Compound; Space group; System; Functional; Remark; Result
monoclinic HfO2; -; Lu substituting for Hf next to Li at an interstitial site, charge +1, spin 1/2, about C1 symmetry, nucleus: O with 2 Hf at 2.14 to 2.16 Å and 1 Lu at 2.31 Å, with the most spin; r²SCAN on HSE06 geometries; in a test radical the isotropic part was over 25% off the all-electron value; "¹⁷O A_iso -73.9 MHz; ¹⁷O dipolar hyperfine coupling T (A∥ = a_iso + 2T) -93.8 MHz"
baddeleyite (ZrO2); -; Ge substituting for Zr next to Si substituting for Zr, charge -1, spin 1/2, about C1 symmetry, nucleus: O with 1 Ge at 1.82 Å and 2 Zr at 2.11 to 2.18 Å, 1.82 Å from the atom with the most spin; r²SCAN on HSE06 geometries; "this charge is never the stable one; in a test radical the isotropic part was over 25% off the all-electron value"; "¹⁷O A_iso -46.5 MHz; ¹⁷O dipolar hyperfine coupling T (A∥ = a_iso + 2T) -10.3 MHz"
α-Al2O3; R-3c, No. 167; Ca substituting for Al next to Hf substituting for Al, charge +1, spin 1/2, about C1 symmetry, nucleus: O with 4 Al at 1.84 to 1.98 Å, 2.79 Å from the atom with the most spin; DD-PBE0 on HSE06 geometries; -; "¹⁷O A_iso -3.76 MHz; ¹⁷O dipolar hyperfine coupling T (A∥ = a_iso + 2T) -3.85 MHz; eQV_zz/h at the ¹⁷O nucleus 2.19 MHz; atomic spin population (Voronoi partitioning) 0.020 electrons"
ordered Hf0.5Zr0.5O2; Pc, No. 7; C substituting for O next to La substituting for Zr, polar orthorhombic phase, Hf and Zr in alternate (001) planes, charge 0, spin 1/2, on the O site with 1 Hf and 2 Zr at a mean 2.11 Å, about C1 symmetry, nucleus: O with 2 Hf at 2.15 to 2.18 Å and 2 Zr at 2.15 to 2.36 Å, 2.55 Å from the atom with the most spin; PBEsol on HSE06 geometries; -; "¹⁷O A_iso -16.9 MHz; ¹⁷O dipolar hyperfine coupling T (A∥ = a_iso + 2T) -5.61 MHz; atomic spin population (Voronoi partitioning) 0.039 electrons"